Simulation summary

According to LDA, Mo incorporated on the W sublattice (MoW) in hexagonal Se₄TaW (space group P6̄m2, no. 187) (sublattice concentration 1/4) has an electronic DOS in a window of about ±0.4 eV centered on the Fermi energy of 0.366 states/eV per atom. According to LDA, B1 scandium nitride has an electronic DOS in a window of about ±0.4 eV centered on the Fermi energy of 0.045 states/eV per atom. According to r2SCAN+rVV10, I incorporated on the Te sublattice (ITe) (site 1 of 6) in trigonal Pd₄Se₄Te₆Ti (space group P3m1, no. 156) (dopant: I, 16.7%) has an electronic DOS in a window of about ±0.4 eV centered on the Fermi energy of 0.528 states/eV per atom. According to r²SCAN, In incorporated on the Cr sublattice (InCr) in trigonal CrMo₃N₄ (space group P3̄m1, no. 164) (sublattice concentration 1/4) has an electronic DOS in a window of about ±0.4 eV centered on the Fermi energy of 0.436 states/eV per atom. At the rSCAN level, Ta2TiGe2Si4 (space group C222) shows an electronic DOS in a window of about ±0.4 eV centered on the Fermi energy of 0.267 states/eV per atom. According to PBEsol, Ga incorporated on the Si sublattice (GaSi) (next to 3 Mo, 5 Si, 1 Ta and 1 Ti) in orthorhombic Mo₂Si₈TaTi (space group C222, no. 21) (dopant: Ga, 6.25%) has an electronic DOS in a window of about ±0.4 eV centered on the Fermi energy of 0.391 states/eV per atom. At the PBEsol level, a neutral vacant Si site (VSi) (site 3 of 4) in monoclinic Ge₅Si₄Sn (space group Cm, no. 8) (calculated in a cell of 30 atoms) shows an electronic DOS in a window of about ±0.4 eV centered on the Fermi energy of 0.211 states/eV per atom. At the vdW-DF2 level, a neutral Hf interstitial (Hfᵢ) in orthorhombic CHfMo (space group Pnma, no. 62) (calculated in a cell of 24 atoms) shows an electronic DOS in a window of about ±0.4 eV centered on the Fermi energy of 0.490 states/eV per atom. According to WC+SOC, As incorporated on the P sublattice (AsP) (6-fold site) in hexagonal CrPTi (space group P6̄2m, no. 189) (dopant: As, 16.7%) has an electronic DOS in a window of about ±0.4 eV centered on the Fermi energy of 0.646 states/eV per atom. At the r²SCAN level, PdSe2 (space group Pa-3) shows an electronic DOS in a window of about ±0.4 eV centered on the Fermi energy of 0.538 states/eV per atom. According to r²SCAN, a neutral As interstitial (Asᵢ) in monoclinic Al₅As₆Ga (space group C2/m, no. 12) (calculated in a cell of 36 atoms) has an electronic DOS in a window of about ±0.4 eV centered on the Fermi energy of 0.176 states/eV per atom. At the r2SCAN+D3(BJ)-ATM level, Ta2NbWMo2 (space group Cmm2) shows an electronic DOS in a window of about ±0.4 eV centered on the Fermi energy of 0.674 states/eV per atom.